Computed values

compound & space group & system & method & remark & result \\
\hline
NiInSb & F$\bar{4}$3m & - & PBEsol+DMFT & - & long-time d-shell moment in the paramagnet (maximum over sites) 0.046 μ_B; instantaneous d-shell moment (maximum over sites) 0.954 μ_B; mass enhancement m*/m 1.167 \\
Bi$_{3}$CoMn & Cmmm & - & PBEsol+DMFT & - & long-time d-shell moment in the paramagnet (maximum over sites) 3.862 μ_B; instantaneous d-shell moment (maximum over sites) 3.948 μ_B \\
LuMn2Sn2 & I4/mmm & -1.5% biaxial strain in the (100) plane & PBEsol+DMFT & not the ground state & long-time d-shell moment in the paramagnet (maximum over sites) 3.070 μ_B; instantaneous d-shell moment (maximum over sites) 3.325 μ_B \\
Mo3MnIn2C2 & P3m1 & - & PBEsol+DMFT & - & long-time d-shell moment in the paramagnet (maximum over sites) 1.980 μ_B; instantaneous d-shell moment (maximum over sites) 2.673 μ_B \\
GaRhSc & Pnma & - & PBEsol+DMFT & - & long-time d-shell moment in the paramagnet (maximum over sites) 0.022 μ_B; instantaneous d-shell moment (maximum over sites) 1.181 μ_B; mass enhancement m*/m 1.025 \\
CoScBaO$_{6}$ & P312 & in the BaScIrO$_{6}$ lattice & PBEsol+DMFT & - & long-time d-shell moment in the paramagnet (maximum over sites) 2.015 μ_B; instantaneous d-shell moment (maximum over sites) 2.497 μ_B \\
MnPt$_{4}$Fe$_{5}$ & P4/mmm & - & PBEsol+DMFT & - & long-time d-shell moment in the paramagnet (maximum over sites) 3.501 μ_B; instantaneous d-shell moment (maximum over sites) 3.686 μ_B \\
Al$_{5}$Ni$_{3}$PtCo & P4mm & P4mm ordering, 9% unlike pairs & PBEsol+DMFT & - & long-time d-shell moment in the paramagnet (maximum over sites) 0.311 μ_B; instantaneous d-shell moment (maximum over sites) 1.319 μ_B; mass enhancement m*/m 1.339 \\